First-principles data

HSE06 predicts that AlBMgO4 in Pmc21, No. 26 has a calculated least direct gap of 5.96 eV. BEEF-vdW, on RPBE's structures gives the (112) facet of AlCuPd2 in I4/mmm, No. 139 an adsorption energy of H by BEEF-vdW of -0.14 eV. HSE06+D3 gives HfSe3Sr in Pnma, No. 62 a formation energy of -1.88 eV per atom. r2SCAN gives the (010) facet of AlNb4 in Fmmm, No. 69 a work function of 4.42 eV. r2SCAN+U gives La2Ni2O5 in C2/c, No. 15 a bulk modulus of 135 GPa. r2SCAN+rVV10 gives Cr5O28Re2Sc4 in P1, No. 1 a magnetic moment of 0.00 μB per atom. r2SCAN+rVV10 gives Al3CaO16Si5Tl in P-1, No. 2 a formation energy of -3.07 eV per atom. r2SCAN gives CaTi2Nb4N10 in P21/m a calculated band gap of 0.85 eV.